Computed values

DFT-HSE06 run on ordered CdS0.5Se0.25Te0.25 (R3m, no. 160), [1-100] axis strained by +1.5%, remaining dimensions unchanged finished: calculated smallest direct gap = 0.739 eV
DFT (LDA) run on CdInPS (R3m), +1.2% uniaxial strain along [0001] finished: calculated smallest direct gap = 0.403 eV